When the ledge along [1-10] on the (110)-oriented surface of rhodium metal in Fm-3m (obtained from the unreconstructed stepped (3 3 -1) surface with single-layer steps and 5.7 Å terraces) is calculated with PBEsol (remark: such dipoles came out smaller than the few measured ones), the step-induced dipole moment μ per edge repeat (μ > 0 lowers the work function) is -0.065 D. When the A step (close-packed, with a square microfacet) on the Ti-ended (111) surface of TiN in Fm-3m (unreconstructed, one layer high, from the vicinal (335) surface with terraces 9.5 Å wide, lowest-energy edge termination in PBEsol at midway chemical potentials, whose least coordinated atom is N with 3 neighbours, with 1.3 more N atoms per period than the crystal and its terraces would have) is calculated with r2SCAN+rVV10 on rescaled PBEsol geometries (remark: run without spin, though a magnetic state lies lower; such dipoles came out smaller than the few measured ones), the step-induced dipole moment μ per edge repeat (μ > 0 lowers the work function) is 0.390 D.